{"compound": "Si(100)-(2×1) with the dangling bond of every dimer atom saturated by one Cl", "system": "Al atom (bonded to H and 2 C, and to Cl of the surface) of intact adsorbed AlHMe2, θ = 0.85 nm⁻²", "method": "PBEsol ΔSCF on r²SCAN+rVV10 geometries", "remark": "not checked against measurements; at best metastable, as a reacted form is lower", "core-level Al 2p3/2 binding-energy shift (relative to Al bonded to H and 2 C in gaseous AlHMe2) [eV]": -1.84}
{"compound": "F-covered HfN(100) at a coverage of 14.7 F atoms/nm², starting from the clean surface", "system": "reaction 1/2 F2(g) → F(surface), 0.81 nm² supercell", "method": "r²SCAN+rVV10", "remark": "not checked against measurements; a rebuilt layer, which a real surface needn't reach; r2SCAN+rVV10's magnetism here may be an artefact", "mean reaction energy between zero coverage and this coverage [eV]": -5.05, "ΔE_r averaged over the coverage interval starting at 9.8 nm⁻² and ending at this coverage [eV]": -4.59}
{"compound": "(101)-oriented alpha-cristobalite SiO2 with a silanol number of 4.9 OH/nm2 (all single silanols)", "system": "reaction O-As(NMe2)2* + H2O → O-As(NMe2)(OH)* + HNMe2 (co-reactant's ligand exchange; following O-H* + As(NMe2)3 → O-As(NMe2)2* + HNMe2; the grafted As is bonded to one O of the surface), cell area 1.63 nm²", "method": "r²SCAN+rVV10", "remark": "so low a frequency is only rough", "lower bound on the magnitude of the unstable-mode frequency at the transition state [cm-1]": 193}
{"compound": "amorphous In-Ga-Zn-O (In:Ga:Zn = 1:4:1)", "system": "Ga atom (bonded to 5 O; to 4 O without the defect; 3.27 Å from the defect) at interstitial H (charge -1; as a hydroxyl; nearest metals Ga at 2.4 Å, Ga at 2.7 Å, In at 2.8 Å, In at 3.0 Å and Ga at 3.1 Å)", "method": "HSE06 on r²SCAN geometries", "remark": "such values missed their lab check; a learned potential made the glass; metals trap two of the electrons, and in HSE06 such forms are almost never as stable as charge +1; the sign means little, as η is near 1", "⁷¹Ga C_Q [MHz]": -16.8}
{"compound": "otherwise clean Ge0.875Sn0.125(001)-(2×1) coherently strained to Ge (−1.9% strain)", "system": "reaction Cl* + H* → HCl(g) (recombinative desorption) at neighbouring atoms of two dimers in one row (Ge-Cl and Ge-H), 2.56 nm² supercell", "method": "RPBE//r²SCAN+rVV10", "remark": "r2SCAN+rVV10 missed its lab check on barriers; a state with two lone dangling bonds may have a lower, spin-polarized form; one random arrangement of the alloy; the saddle may be that of another motion", "activation energy [eV]": 1.21, "overall kinetic barrier for reaction and desorption (largest cumulative climb between any state and a later one) [eV]": 1.21}
{"compound": "rutile titanium(IV) oxide", "space_group": "P42/mnm", "system": "Ru atom occupying a Ti lattice site (RuTi), charge +3, spin 1/2, about Cs symmetry, nucleus: Ti with 6 O at 1.88 to 2.14 Å, 3.68 Å from the atom with the most spin, mean of 4 alike", "method": "PBEsol on HSE06 geometries", "remark": "not checked against measurements; the sign means little, as η is near 1", "quadrupole coupling constant eQV_zz/h for titanium-47 [MHz]": 21.9}
{"compound": "gaseous Mn(EtCp)(OH)⁺", "system": "quintet, cation of: (ethylcyclopentadienyl)(hydroxo)manganese", "method": "ωB97X-D3(BJ)", "center-to-ligand d_min(Mn–C) [Å]": 2.243, "maximum Mn–C distance (central atom to ligand) [Å]": 2.303, "Mn–O distance [Å]": 1.757, "EtCp-Mn-O angle [degrees]": 154}
{"compound": "bare (111)-oriented gold surface", "system": "ordered monolayer of the thiol C11H22S (R-SH → RS* + ½ H2, R = undec-10-enyl), surface density 4.58 molecules per nm², 1 in each cell", "method": "rev-vdW-DF2", "remark": "not checked against measurements; without the herringbone reconstruction", "work function of the bare surface [eV]": 5.44}
{"compound": "O vacancy filled by one H in amorphous In-Sn-Zn oxide, In:Sn:Zn atomic ratio 1:1:1", "system": "Sn–H–In bridge in charge state -1, Sn–H 1.92 Å, H–In 2.03 Å, min. H···O separation 2.65 Å", "method": "DFT (r2SCAN)", "remark": "a learned potential made the glass; this method's wavenumbers just missed their lab check", "wavenumber of the stiffest harmonic H mode [cm-1]": 1259, "Bader charge of H [e]": -0.47}
{"compound": "layered hexagonal (held flat) ZnO with Cd on 8.33% of the cation sites", "system": "clamped to the wurtzite phase's (0001) plane at +1% biaxial strain, one quasi-random Zn44Cd4O48 cell", "method": "r²SCAN+rVV10", "remark": "not checked against measurements", "a-axis lattice parameter [Å]": 3.289, "lattice parameter c [Å]": 4.791}
{"compound": "amorphous InGaZnO4 quenched at 3 K/ps", "system": "O atom (bonded to 1 In, 1 Ga and 1 Zn; 2.98 Å from the defect) at an O vacancy with one H 3.6 Å away (charge -1; as H on metal; the missing O was bonded to 2 In and 1 Zn; the metals nearest to the vacant site are Zn at 1.4 Å, Ga at 1.5 Å, In at 2.4 Å, Zn at 2.9 Å and Zn at 3.5 Å)", "method": "LAK on r²SCAN geometries", "remark": "such values missed their lab check; a learned potential made the glass; metals trap two of the electrons, and in HSE06 such forms are almost never as stable as charge +1", "NQCC C_Q for ¹⁷O [MHz]": 3.96}
{"compound": "monoclinic HfO2", "space_group": "P21/c", "system": "Ba on Hf's site next to C on O's site, charge +1, spin 1/2, on the O site with 3 Hf at a mean 2.08 Å, about C1 symmetry", "method": "PBEsol on HSE06 geometries", "remark": "this charge is never the stable one", "summed spin population Σρ(Ba) [electrons]": 0.01, "summed spin population Σρ(C) [electrons]": 0.56, "summed spin population Σρ(Hf) [electrons]": 0.12, "summed spin population Σρ(O) [electrons]": 0.31}
{"compound": "amorphous In-Ga oxide (In:Ga = 2:1)", "system": "Ga atom (bonded to 5 O at 1.88 to 2.10 Å), defect-free, quenched sample 5", "method": "DFT (r2SCAN)", "remark": "such values missed their lab check; a learned potential made the glass", "⁷¹Ga C_Q [MHz]": -16.4, "quadrupole asymmetry parameter η": 0.63}
{"compound": "hydrogen-passivated germanium (001) surface with 2×1 periodicity", "system": "reaction Si3H8(g) + H* → Si2H5* + SiH4(g) (exchange with a surface group; the molecule's Si atom gives one of its own H atoms to the leaving group, and takes the surface's) at a surface Ge atom, 2.56 nm² supercell", "method": "RPBE//r²SCAN+rVV10", "remark": "not checked against measurements", "reactant adsorption energy (negative if bound) [eV]": 0.43, "E(separated products) − E(separated reactants) [eV]": -0.06, "E(adsorbed products) − E(separated reactants), before desorption [eV]": 0.08, "energy required to desorb the gaseous product [eV]": -0.14}
{"compound": "one N atom on free-standing monolayer h-BN with a four-atom hole (one N and its three neighbours) whose 6 rim atoms are replaced by O", "system": "at the transition state for passing through", "method": "r²SCAN+rVV10", "remark": "changing places with one of the sheet's atoms may be far easier", "max. harmonic vib. freq. of the guest (frozen host) [cm-1]": 280, "ω_harm of the guest (2nd highest mode, fixed sheet) [cm-1]": 275, "frozen-sheet harmonic wavenumber, 3rd highest guest mode, signed (negative for imaginary) [cm-1]": -146}
{"compound": "Ru", "space_group": "P63/mmc", "system": "ordered alloy with W on 1 of 16 Ru sites, neutral Ru15W cell of symmetry P-6m2, in tension along [0001], other stresses relaxed", "method": "DFT (r2SCAN)", "stored elastic energy at 11.9% elongation [meV/atom]": 272.4, "stored elastic energy at 12.5% elongation [meV/atom]": 295.5, "stored elastic energy at 12.8% elongation [meV/atom]": 306.6, "stored elastic energy at 13.1% elongation [meV/atom]": 317.8, "stored elastic energy at 13.4% elongation [meV/atom]": 328.6, "stored elastic energy at 13.8% elongation [meV/atom]": 339.3}
{"compound": "breaking of the Si-N bond in a cluster model of SiBN, SiF3-NHBH2, on reaction with HF2⁻ in the aqueous phase", "system": "1 M etchant, 3 more waters treated explicitly, associative channel", "method": "LC-ωPBE-D3(BJ)/SMD//B3LYP-D4", "remark": "this method missed its lab check", "relative Gibbs energy of the pre-reactive complex (25 °C, separated reactants as zero) [kJ/mol]": 26.0, "ΔG(INT1, adduct) at 25 °C relative to separated reactants [kJ/mol]": -14.3, "ΔG of the second intermediate vs. separated reactants (adduct, 25 °C) [kJ/mol]": 32.2, "relative Gibbs energy of the post-reaction complex (25 °C, separated reactants as zero) [kJ/mol]": -87.6}
{"compound": "polar orthorhombic (Pca21) HfO2 with La on 6.25% of the cation sites and compensating vacancies on 1.56% of the O sites", "system": "(001) film at -1% biaxial strain, one quasi-random Hf30La2O63 cell, uniform polarization reversal with the polar and spacer layers swapping roles", "method": "DFT-PBEsol", "remark": "not checked against measurements", "energy barrier to polarisation reversal, ΔE_b [meV per formula unit]": 69.3, "ΔE between final and initial polarization states, E_final − E_initial, with dopants kept on their original sites [meV per formula unit]": 33.9, "spontaneous polarization P_s (half the switched charge along c) [μC cm⁻²]": 50.4}
{"compound": "thermal ALD cycle [RhCl(PF3)2]2/purge/NH3/purge for Rh growth on Rh(211)", "system": "doses: 10 Pa for 2 s then 100 Pa for 10 s, with 5 s purges", "method": "a mean-field microkinetic model on rev-vdW-DF2 (worse than guessing on published processes)", "remark": "this model missed its lab check; every site acts as a step edge in the model; rests on which adsorbates are assumed to crowd each other", "maximum deposition temperature within the ALD window, scanned from 50 to 400 °C [°C]": 275}
{"compound": "non-crystalline sp² BN", "system": "reaction B-N + HCl → B-Cl + H-N of one molecule with one B-N bond, one site selected for a low-lying product, d(B–N) = 1.51 Å, ∠B–N–B = 105° and 135° involving this bond, attacked B with 3 N neighbors, leaving N with 3 B", "method": "PBE0-D3(BJ) on r²SCAN+rVV10 geometries", "remark": "the glass is a bond-switching model", "calculated zone-center band gap of the bare supercell before adding the molecule [eV]": 4.25}
{"compound": "PH3 on a β-Si3N4(10-10) substrate with NH2 and NH areal densities of 4.5 and 4.5 nm⁻², respectively", "system": "adsorbed without dissociation, 0.76/nm²", "method": "HSE06-D3//r²SCAN+rVV10", "remark": "not checked against measurements", "adsorption energy (negative if bound) [eV]": -0.42}
{"compound": "LaF3 (0001) surface", "system": "ligand transfer F* + NbCl5 → Cl* + NbFCl4, which hands Cl to a top La atom (originally bonded to 9 F), 1.33 nm² supercell", "method": "RPBE//r²SCAN+rVV10", "remark": "not checked against measurements", "reactant adsorption energy before reaction (negative means binding) [eV]": -0.03, "energy of reaction between the separated reactants and the separated products [eV]": -0.20, "energy of the adsorbed products relative to the separated reactants, before desorption [eV]": 1.07, "E_des(product) [eV]": -1.27}
{"compound": "solution-phase reaction H2O2 + Cd(OH)(TeH)(H2O)2 → H2O + Cd(OH)(OTeH)(H2O)2 (solvent: water)", "system": "non-ionized species at 1 mol·L⁻¹ in pure water, solvent not modeled explicitly", "method": "ωB97M-V/C-PCM//B3LYP-D4", "remark": "checked against only a few measurements", "reaction free energy at 25 °C [kJ/mol]": -132.1}
{"compound": "rutile tin(IV) oxide", "space_group": "P42/mnm", "system": "In atom occupying a Sn lattice site complexed with a N atom occupying an O lattice site (InSn–NO), charge +3, spin 1/2, about C1 symmetry, nucleus: N with 2 O at 1.34 to 1.36 Å and 1 In at 2.29 Å, part of the defect and with the most spin", "method": "hybrid DFT (HSE06)", "¹⁴N isotropic hyperfine coupling constant [MHz]": 40.7, "nitrogen-14 anisotropic hyperfine parameter (A∥ − a)/2 [MHz]": 37.3, "¹⁴N nuclear quadrupole coupling constant [MHz]": 4.91, "η": 0.31, "integrated spin magnetization in the atom's Voronoi volume [electrons]": 0.602, "atomic s spin population ρ_s (PAW sphere) [electrons]": 0.021}